## Mo4SSe7 in P3m1, No. 156, +0.5% biaxial strain in the (0001) plane
DFT (PBE) results
conduction-band effective mass: 0.61 m0

## ScGe2SbTe5 in P3m1, No. 156, -1.5% biaxial strain in the (0001) plane
DFT-LDA results
conduction-band effective mass: 0.38 m0